1. trigonal cesium uranium chloride Cs2UCl6 (space group P-3m1, #164): r2SCAN+U principal EFG component V_zz at the Cs site -0.26 ×10²¹ V/m², cesium electric field gradient (EFG) asymmetry parameter 0.00, Cs NQCC (absolute value) 0.022 MHz, highest Cs NQR frequency 0.005 MHz, principal EFG component V_zz at the Cl site 3.52 ×10²¹ V/m², chlorine electric field gradient (EFG) asymmetry parameter 0.30
2. monoclinic intermetallic Cu5Zn2 (space group C2/c, #15): DFT (r2SCAN) principal EFG component V_zz at the Zn site -0.84 ×10²¹ V/m², zinc electric field gradient (EFG) asymmetry parameter 0.40, Zn NQCC (absolute value) 2.47 MHz, highest Zn NQR frequency 0.718 MHz
3. hexagonal intermetallic MgAg2In (space group P6_3/mmc, #194): DFT (r2SCAN) principal EFG component V_zz at the In site 19.1 ×10²¹ V/m², indium electric field gradient (EFG) asymmetry parameter 0.00, In NQCC (absolute value) 356 MHz, highest In NQR frequency 59.3 MHz
4. WAlB (space group Cmcm): DFT (r2SCAN) principal EFG component V_zz at the B site 0.28 ×10²¹ V/m², boron electric field gradient (EFG) asymmetry parameter 0.95, B NQCC (absolute value) 0.274 MHz, highest B NQR frequency 0.157 MHz
5. tetragonal barium thallium antimonide BaTl2Sb (space group P4mm, #99): r2SCAN+rVV10 principal EFG component V_zz at the Sb site 6.85 ×10²¹ V/m², antimony electric field gradient (EFG) asymmetry parameter 0.00, Sb NQCC (absolute value) 89.9 MHz, highest Sb NQR frequency 27.0 MHz
6. rhombohedral strontium silver selenide SrAg3Se3 (space group R-3, #148): r2SCAN+rVV10 principal EFG component V_zz at the Se site 2.59 ×10²¹ V/m², selenium electric field gradient (EFG) asymmetry parameter 0.72
7. orthorhombic intermetallic Hf2Zr3In3 (space group Immm, #71): DFT (r2SCAN) principal EFG component V_zz at the Hf site 5.59 ×10²¹ V/m², hafnium electric field gradient (EFG) asymmetry parameter 0.62, Hf NQCC (absolute value) 456 MHz, highest Hf NQR frequency 93.7 MHz
8. tetragonal gadolinium platinum aluminum germanide Gd2PtAl4Ge2 (space group I4/mmm, #139): DFT (r2SCAN) principal EFG component V_zz at the Gd site 2.92 ×10²¹ V/m², gadolinium electric field gradient (EFG) asymmetry parameter 0.05, Gd NQCC (absolute value) 89.7 MHz, highest Gd NQR frequency 44.9 MHz, principal EFG component V_zz at the Al site 3.70 ×10²¹ V/m², aluminum electric field gradient (EFG) asymmetry parameter 0.67
9. orthorhombic manganese fluoride MnF5 (space group Pnma, #62): r2SCAN+U+rVV10 principal EFG component V_zz at the Mn site 6.64 ×10²¹ V/m², manganese electric field gradient (EFG) asymmetry parameter 0.70, Mn NQCC (absolute value) 53.0 MHz, highest Mn NQR frequency 14.7 MHz
10. SrSc5Al3 (space group P63/mcm): DFT (r2SCAN) principal EFG component V_zz at the Sr site 7.26 ×10²¹ V/m², strontium electric field gradient (EFG) asymmetry parameter 0.00, Sr NQCC (absolute value) 53.5 MHz, highest Sr NQR frequency 8.92 MHz, principal EFG component V_zz at the Al site -1.10 ×10²¹ V/m², aluminum electric field gradient (EFG) asymmetry parameter 0.77
11. cubic intermetallic RbZn13 (space group Fm-3c, #226): DFT (r2SCAN) principal EFG component V_zz at the Rb site 0.00 ×10²¹ V/m²
12. orthorhombic intermetallic SrRhZn (space group Pnma, #62): DFT (r2SCAN) principal EFG component V_zz at the Sr site 2.38 ×10²¹ V/m², strontium electric field gradient (EFG) asymmetry parameter 0.94, Sr NQCC (absolute value) 17.6 MHz, highest Sr NQR frequency 2.71 MHz, principal EFG component V_zz at the Rh site 4.07 ×10²¹ V/m², rhodium electric field gradient (EFG) asymmetry parameter 0.76
13. monoclinic intermetallic Zn3Al (space group C2/m, #12): DFT (r2SCAN) principal EFG component V_zz at the Al site -0.81 ×10²¹ V/m², aluminum electric field gradient (EFG) asymmetry parameter 0.00, Al NQCC (absolute value) 2.88 MHz, highest Al NQR frequency 0.864 MHz
14. monoclinic nickel manganese iodide NiMn2I6 (space group C2/m, #12): r2SCAN+U+rVV10 principal EFG component V_zz at the Ni site 0.23 ×10²¹ V/m², nickel electric field gradient (EFG) asymmetry parameter 0.69, Ni NQCC (absolute value) 0.911 MHz, highest Ni NQR frequency 0.490 MHz, principal EFG component V_zz at the Mn site -0.25 ×10²¹ V/m², manganese electric field gradient (EFG) asymmetry parameter 0.15
15. MgRh2Ga3 (space group Cmmm): DFT (r2SCAN) principal EFG component V_zz at the Mg site 3.73 ×10²¹ V/m², magnesium electric field gradient (EFG) asymmetry parameter 0.48, Mg NQCC (absolute value) 18.0 MHz, highest Mg NQR frequency 5.18 MHz, principal EFG component V_zz at the Rh site -4.90 ×10²¹ V/m², rhodium electric field gradient (EFG) asymmetry parameter 0.01
16. CmNbO4 (space group P2/c): DFT (r2SCAN) principal EFG component V_zz at the Nb site -11.7 ×10²¹ V/m², niobium electric field gradient (EFG) asymmetry parameter 0.15, Nb NQCC (absolute value) 90.6 MHz, highest Nb NQR frequency 15.1 MHz
17. tetragonal Ca2AsH (space group P4/nmm, #129): DFT (r2SCAN) principal EFG component V_zz at the As site -0.83 ×10²¹ V/m², arsenic electric field gradient (EFG) asymmetry parameter 0.00, As NQCC (absolute value) 6.26 MHz, highest As NQR frequency 3.13 MHz, principal EFG component V_zz at the H site -0.045 ×10²¹ V/m², hydrogen electric field gradient (EFG) asymmetry parameter 0.00
18. orthorhombic SrGa2B2O7 (space group Cmcm, #63): DFT (r2SCAN) principal EFG component V_zz at the Sr site 5.68 ×10²¹ V/m², strontium electric field gradient (EFG) asymmetry parameter 0.81, Sr NQCC (absolute value) 41.9 MHz, highest Sr NQR frequency 6.60 MHz, principal EFG component V_zz at the Ga site 3.48 ×10²¹ V/m², gallium electric field gradient (EFG) asymmetry parameter 0.54
19. hexagonal zirconium telluride ZrTe2 (space group P6_3mc, #186): r2SCAN+rVV10 principal EFG component V_zz at the Zr site -4.29 ×10²¹ V/m², zirconium electric field gradient (EFG) asymmetry parameter 0.00, Zr NQCC (absolute value) 18.3 MHz, highest Zr NQR frequency 5.48 MHz
20. tetragonal magnesium manganese ruthenium carbide MgMnRu2C (space group P4/mmm, #123): DFT (r2SCAN) principal EFG component V_zz at the C site 0.22 ×10²¹ V/m², carbon electric field gradient (EFG) asymmetry parameter 0.85
21. monoclinic strontium indium lead phosphide Sr2InPbP (space group P2_1/m, #11): r2SCAN+rVV10 principal EFG component V_zz at the P site 5.48 ×10²¹ V/m², phosphorus electric field gradient (EFG) asymmetry parameter 0.42
22. orthorhombic intermetallic Y5Sn2Bi2 (space group Cmce, #64): r2SCAN+rVV10 principal EFG component V_zz at the Sn site 10.6 ×10²¹ V/m², tin electric field gradient (EFG) asymmetry parameter 0.06, principal EFG component V_zz at the Bi site -10.5 ×10²¹ V/m², bismuth electric field gradient (EFG) asymmetry parameter 0.67, Bi NQCC (absolute value) 107 MHz, highest Bi NQR frequency 17.1 MHz
23. rhombohedral intermetallic ScAu2Zn2Ga2 (space group R-3m, #166): DFT (r2SCAN) principal EFG component V_zz at the Sc site -0.36 ×10²¹ V/m², scandium electric field gradient (EFG) asymmetry parameter 0.00, Sc NQCC (absolute value) 1.94 MHz, highest Sc NQR frequency 0.415 MHz, principal EFG component V_zz at the Zn site -3.15 ×10²¹ V/m², zinc electric field gradient (EFG) asymmetry parameter 0.00
24. CuU3O10 (space group P-1): r2SCAN+U principal EFG component V_zz at the Cu site -19.2 ×10²¹ V/m², copper electric field gradient (EFG) asymmetry parameter 0.13, Cu NQCC (absolute value) 102 MHz, highest Cu NQR frequency 51.3 MHz
25. Y2RhCu2 (space group C2/m): DFT (r2SCAN) principal EFG component V_zz at the Rh site -7.97 ×10²¹ V/m², rhodium electric field gradient (EFG) asymmetry parameter 0.55
26. orthorhombic ZnInON (space group Pca2_1, #29): DFT (r2SCAN) principal EFG component V_zz at the Zn site -4.24 ×10²¹ V/m², zinc electric field gradient (EFG) asymmetry parameter 0.23, Zn NQCC (absolute value) 12.5 MHz, highest Zn NQR frequency 3.72 MHz, principal EFG component V_zz at the In site 8.74 ×10²¹ V/m², indium electric field gradient (EFG) asymmetry parameter 0.18
27. Rh4Zn2GaGe (space group P4/mmm): DFT (r2SCAN) principal EFG component V_zz at the Ge site 0.32 ×10²¹ V/m², germanium electric field gradient (EFG) asymmetry parameter 0.00, Ge NQCC (absolute value) 1.54 MHz, highest Ge NQR frequency 0.256 MHz
28. trigonal silver nickel telluride AgNi2Te3 (space group P-3m1, #164): DFT (r2SCAN) principal EFG component V_zz at the Ag site -2.40 ×10²¹ V/m², silver electric field gradient (EFG) asymmetry parameter 0.00, principal EFG component V_zz at the Te site 14.3 ×10²¹ V/m², tellurium electric field gradient (EFG) asymmetry parameter 0.82
29. monoclinic Ag2HgGeTe3S (space group Cm, #8): r2SCAN+rVV10 principal EFG component V_zz at the S site 12.8 ×10²¹ V/m², sulfur electric field gradient (EFG) asymmetry parameter 0.01, S NQCC (absolute value) 21.5 MHz, highest S NQR frequency 10.7 MHz
30. orthorhombic intermetallic Hf3Zr2Rh3 (space group Immm, #71): DFT (r2SCAN) principal EFG component V_zz at the Zr site 8.10 ×10²¹ V/m², zirconium electric field gradient (EFG) asymmetry parameter 0.20, Zr NQCC (absolute value) 34.5 MHz, highest Zr NQR frequency 10.3 MHz
31. BaCu(SeO3)2 (space group P21/c): r2SCAN+U principal EFG component V_zz at the Ba site -6.16 ×10²¹ V/m², barium electric field gradient (EFG) asymmetry parameter 0.39, Ba NQCC (absolute value) 35.1 MHz, highest Ba NQR frequency 18.0 MHz, principal EFG component V_zz at the Cu site -14.9 ×10²¹ V/m², copper electric field gradient (EFG) asymmetry parameter 0.10
32. orthorhombic intermetallic Hf2Fe3Ga4 (space group Fmmm, #69): DFT (r2SCAN) principal EFG component V_zz at the Hf site -5.58 ×10²¹ V/m², hafnium electric field gradient (EFG) asymmetry parameter 0.35, Hf NQCC (absolute value) 455 MHz, highest Hf NQR frequency 96.2 MHz, principal EFG component V_zz at the Ga site -7.21 ×10²¹ V/m², gallium electric field gradient (EFG) asymmetry parameter 0.60